First-principles data

- [AsO(C2H3O2)2(OH)2]- in aqueous media, trigonal bipyramidal, singlet, ligand bound by 2 carboxyl O; ligand, in any protonation state: acetate: ωB97M-V/SMD//B3LYP-D4 with no outer waters As–O(carboxyl) Wiberg bond index 0.42, WBI(As–O_oxo) 1.14, WBI_min(As–OH) 0.78, maximum arsenic–hydroxide bond order (Wiberg) 0.79
- aqueous [AsO(C2H3O2)(OH)]⁻, trigonal pyramidal, singlet, ligand bound by 1 carboxyl O; ligand, in any protonation state: acetate: ωB97M-V/SMD//B3LYP-D4 with no outer waters As–O(carboxyl) Wiberg bond index 0.47, WBI(As–O_oxo) 1.22, WBI(As–OH) 0.73